VReSe4 (Cm) by r2SCAN+D3(BJ) -> shortest distance from Se to its first shell of neighbours 2.437 Å, longest distance from Se to its first shell of neighbours 2.590 Å
orthorhombic lanthanum tungsten oxide (LaWO₄) (Cmmm) by PBEsol+U+SOC -> density of states within about 0.2 eV of the Fermi level 0.402 states/eV per atom